Simulation summary

At the GGA-PBEsol level, I incorporated on the Te sublattice in orthorhombic Cu2ZnSiS2Te2 in Fmm2, #42 (substituted fraction x = 1/8) shows a substitution energy of 0.72 eV. At the LDA level, Mn incorporated on the Cu sublattice in monoclinic Cu2CdGeS3Te in Cm, #8 (substituted fraction x = 1/8) (remark: doubtful: it includes the strain energy of another functional's geometry) shows a substitution energy of 0.86 eV. At the PET-MAD-S 1.6 (machine-learned potential) level, S incorporated on the P sublattice (site 1 of 2) in trigonal Al3P2Sb in P3m1, #156 (substituted fraction x = 1/18) shows a substitution energy of -0.22 eV. At the GGA-PBEsol level, Fe incorporated on the Ru sublattice (next to 4 Mo, 4 Ni and 4 Ru) in orthorhombic MoRu4Ni3 in Pmm2, #25 (substituted fraction x = 1/16) shows a substitution energy of 0.03 eV. According to PET-OMat-S (machine-learned potential), Ge incorporated on the Si sublattice (10-fold site) in rhombohedral Co2AuSi4 in R-3m, #166 (substituted fraction x = 1/16) has a substitution energy of 0.71 eV. At the HSE level, As incorporated on the O sublattice (site 3 of 4) in mullite-type Bi2Al4O9 (substituted fraction x = 1/18) (remark: doubtful: it includes the strain energy of another functional's geometry) shows a substitution energy of 7.79 eV. At the SevenNet-0 (machine-learned potential) level, Fe substituting for Ni in Pt3Ni2CuAl6 in P2/m (1 in 4) (remark: doubtful: it relaxed to a cell whose proportions differ from the given one's by over 8%) shows a substitution energy of 0.22 eV. According to r²SCAN, Sb incorporated on the P sublattice (4-fold site) in orthorhombic MoP2 in Cmc2_1, #36 (substituted fraction x = 1/24) has a substitution energy of 1.64 eV. At the GGA-PBEsol level, Pd incorporated on the Ir sublattice (site 1 of 3) in orthorhombic La2ScIr4Sb3 in C222, #21 (substituted fraction x = 1/12) shows a substitution energy of -0.50 eV. According to WC, Au incorporated on the Hg sublattice in orthorhombic Ag2HgSiS4 in Pmn2_1, #31 (substituted fraction x = 1/4) (remark: doubtful: it includes the strain energy of another functional's geometry) has a substitution energy of 1.66 eV. According to rev-vdW-DF2, Se incorporated on the Bi sublattice in cubic Y4Sb3Bi in Pm-3m, #221 (substituted fraction x = 1/4) (remark: doubtful: it includes the strain energy of another functional's geometry) has a substitution energy of -1.97 eV. At the r2SCAN+D3(BJ) level, Si incorporated on the Bi sublattice (site 2 of 3) in monoclinic Bi3InSe6 in Cm, #8 (substituted fraction x = 1/9) shows a substitution energy of 1.03 eV.